Calculated properties

When Al2O3-MgO-SiO2-CaO glass (29 mol% MgO, 24.8 mol% SiO2 and 8.3 mol% CaO, balance Al2O3) is calculated with r2SCAN (remark: a learned potential made the glass), the ε_s is 7.949.
When Al2O3-TiO2-BaO glass (28.8 mol% TiO2 and 19.7 mol% BaO, balance Al2O3) is calculated with r2SCAN (remark: a learned potential made the glass), the ε_s is 11.436.
When amorphous Hf62Si38 oxynitride with 27% N is calculated with r2SCAN (remark: a learned potential made the glass), the ε_s is 15.074.
We ran r2SCAN+rVV10 on Te85Ge15 glass (remark: a learned potential made the glass) and found that its ε(0) is 39.5.
We ran r2SCAN on SnO2-ZnO-SiO2 glass (29 mol% ZnO and 5 mol% SiO2, balance SnO2) (remark: a learned potential made the glass) and found that its ε_s is 13.648.
When amorphous As49Ge21Te20S10 is calculated with r2SCAN (remark: a learned potential made the glass), the ε_s is 20.637.
We ran r2SCAN on In0.51Zn0.37Ga0.12O1.315 glass (remark: a learned potential made the glass) and found that its ε_s is 15.714.
When Sn$_{27.3}$In$_{7.3}$O$_{65.5}$ glass is calculated with r2SCAN (remark: a learned potential made the glass), the ε_s is 15.498.